formula & space group & case & functional & remark & result \\
\hline
cubic Al1 As1 & No. 216 & γ-line for a rigid shift of 1/6[11$\bar{2}$] on the (111) plane, glide-set plane, 2% in-plane biaxial compression & PBEsol on r2SCAN geometries & not checked against measurements & unstable stacking energy, atoms relaxed only perpendicular to the fault plane 1385 mJ/m²; generalized stacking fault energy (GSFE) at the end of the slip path, relaxed only normal to the fault plane 8.8 mJ/m² \\
hexagonal wurtzite AlN with a cation-site Mg fraction of 4.17% and an anion-site O fraction of 4.17% & - & 0 GPa, Al$_{46}$Mg$_2$N$_{46}$O$_2$ quasirandom supercell, single configuration & LDA & the same calculation in HSE06 missed its lab check & calculated band gap (counting any defect levels) 4.09 eV \\
tetragonal H1 V2 & No. 141 & geometry optimized at the r²SCAN level & LAK + Boltzmann transport with a constant mean free path & not checked against measurements & orbital magnetoresistance with the field perpendicular to the current (three-axis average, field × mean free path = 100 T nm) 1.7 %; orbital magnetoresistance with the field perpendicular to the current (three-axis average, field × mean free path = 1000 T nm) 41 %; longitudinal orbital MR ratio [ρ(B) − ρ(0)]/ρ(0) at Bℓ = 100 T nm, three-axis mean 0.85 %; longitudinal orbital MR ratio [ρ(B) − ρ(0)]/ρ(0) at Bℓ = 1000 T nm, three-axis mean 14 % \\
bare NiSi(010), in the setting Pnma, whose b is the shortest axis & - & Cl atom (bonded to Mo) of intact adsorbed MoOCl4, coverage 0.89 per nm² & PBEsol ΔSCF on r2SCAN+rVV10 geometries & its lab check passed, but had no case like this; the thin slab distorts; the surface is metastable, as it has a lower form; at best metastable, as a reacted form is lower; a charge-transfer final state, so the main line may lie higher & Fermi-referenced Cl 2p3/2 XPS binding energy calibrated to a single measured peak 197.59 eV \\
LiMo6S8 & R-3 & r2SCAN structure & HSE06 + Boltzmann transport with a constant mean free path & the same calculation in r2SCAN missed its lab check & 295 K ordinary Hall coeff. (low field, B along a, − for electrons, + for holes) 0.661 ×10⁻¹⁰ m³/C; R$_H$ (ordinary, B → 0, B ∥ c, T = 295 K, negative if electron-like) 1.19 ×10⁻¹⁰ m³/C; 295 K ordinary Hall coeff. (low field, avg. over directions, − for electrons, + for holes) 0.835 ×10⁻¹⁰ m³/C \\
CH$_2$OH* → HCHO* + H* on the Al-terminated Al$_3$Ti(110) surface & - & - & RPBE//rev-vdW-DF2 & - & energy barrier for the surface reaction from the adsorbed initial state 0.89 eV \\
tetragonal Si2 W1 & No. 139 & C11b structure, equibiaxial tension in the (100) plane, out-of-plane stress relaxed & r2SCAN & - & length of the most stretched W–Si bond at 0% biaxial strain 2.612 Å; length of the most stretched W–Si bond at 0.8% biaxial strain 2.635 Å; length of the most stretched W–Si bond at 2% biaxial strain 2.670 Å; length of the most stretched W–Si bond at 4% biaxial strain 2.730 Å; length of the most stretched W–Si bond at 6% biaxial strain 2.794 Å; length of the most stretched W–Si bond at 8% biaxial strain 2.860 Å \\
amorphous SiO2 with 4.1 Si-CH3 per nm² & - & C atom (in a molecule with no bond to the surface; bonded to 3 H and N; one of 4 alike) of intact adsorbed Hf(NEtMe)4, coverage 0.69 per nm² & HSE06 ΔSCF on r2SCAN+rVV10 geometries & not checked against measurements; one small patch, and a learned potential made the glass & C 1s core-electron binding energy (CEBE) relative to that of C with 3 H and one N as bonded neighbors in the free TEMAH molecule -0.67 eV \\
an interstitial O2 molecule in amorphous In-Ga oxide (In:Ga = 1:2) & - & at a site beside a void where it rests at charge 0 as a triplet O2 molecule, with O bonded to no metal, and O bonded to no metal & HISS & a learned potential made the glass; not checked against measurements, and a related check on crystals missed; one site in one model; includes a lasting rearrangement of the glass & effective correlation energy U_eff 0.32 eV \\
O vacancy near the interface of m-HfO$_2$(001) on a-SiO$_2$ & - & 0.7 Å into the monoclinic HfO2 from interface 1, total charge +1, reaction: H in the O vacancy → the vacancy + H on a nearby anion & r2SCAN + harmonic transition-state theory & one path at one site in one model; only H's modes are counted; no tunnelling; not checked against measurements & KIE (k$_H$/k$_D$) of the forward reaction at 125 °C 0.7; KIE (k$_H$/k$_D$) of the forward reaction at 400 °C 0.9 \\
reaction Co(CH3C(O)CHC(CH2)O)(acac)* → Co(acac)* + CH3C(O)CHC(CH2)O* on Si-terminated CoSi2(111) & - & acac: acetylacetonate & optB88-vdW//rev-vdW-DF2 & the same calculation in rev-vdW-DF2 missed its lab check; the barrier may be too low, as DFT didn't follow the whole path; the barrier may be far too high, as the path may not begin at the reactant's lowest pose & energy barrier for the surface reaction from the adsorbed initial state 0.29 eV \\
gas-phase dissociation Mo(MeCp) → Mo + MeCp & - & - & CCSD(T)//ωB97X-D3(BJ) & not checked against measurements & BDE at 0 K 2.28 eV \\
In4AsP3 & P-43m & interstitial Mg, an ordered alloy, with the pure elements as reservoirs & r2SCAN+rVV10 with HSE06 band edges & a lower state may be missing; not checked against measurements & defect formation energy with E$_F$ halfway between the VBM and CBM -0.05 eV; thermodynamically stable charge state at E$_F$ = E$_{VBM}$ + E$_g$/2 2 e \\
bare Ru(0001) & - & C atom (in C13H17HfO; bonded to H, 2 C and Hf; one of 6 alike) of reacted Hf(MeCp)2Me(OMe) (split into C13H17HfO (on Ru) and CH3 (on Ru)), coverage 0.63 per nm² & r2SCAN on r2SCAN+rVV10 geometries & other products may be lower & Bader effective charge of carbon in the ground state -0.16 e; initial-state C 1s CLS range over like atoms (max − min) 0.25 eV \\
amorphous SiBCN with 8% H (modelled as Si28B24N54C8H10) & - & reaction Si-C + HF → Si-F + H-C of one molecule with one Si-C bond, at one 1.9 Å bond picked for a low transition state, with the attacked Si bonded to 3 N and 1 C, and the leaving C to 2 B and 2 Si at angles of 91°, 109° and 118° to the bond & r2SCAN+rVV10 & the glass is a bond-switching model; this glass's gap and easiest reactions may be those of defects; the molecule splits at another bond first; the attacked bond doesn't fully break & calculated product-state energy gap of the cell at the Gamma point 2.76 eV \\
reaction Al(C2H5)2(EtCp)* → Al(C2H5)(EtCp)* + C2H5* on Al/Co-terminated CoAl(110) & - & - & rev-vdW-DF2 & this method puts whole depositions too far uphill; the program warned about an electronic state & reaction energy at infinite separation of the adsorbed species -0.40 eV \\